ordered Cd₀.₅Hg₀.₅Te₀.₃₇₅S₀.₁₂₅Se₀.₅ (R3m) by DFT-HSE06 (remark: doubtful: it includes the strain energy of another functional's geometry) => mixing enthalpy with respect to R3m CdHgSSe and R3m CdHgTeSe 7.125 meV per atom
ordered Cd₀.₅Hg₀.₅Te₀.₂₅S₀.₂₅Se₀.₅ (Pm) by DFT-HSE06 (remark: doubtful: it includes the strain energy of another functional's geometry) => mixing enthalpy with respect to R3m CdHgSSe and R3m CdHgTeSe 9.911 meV per atom